First-principles data

| Compound | System | Theory | Shortest H-Rh contact [Å] | net atomic charge of the H solute from Bader analysis [e] | Solute-induced expansion normal to the boundary (relative to the clean boundary) [Å] |
|---|---|---|---|---|---|
| H at the symmetric Σ9 (114)[1-10] tilt GB in Rh (fcc) | interstitial impurity, 0.82 impurity atoms per nm² | DFT (r2SCAN) | 1.82 | -0.12 | 0.01 |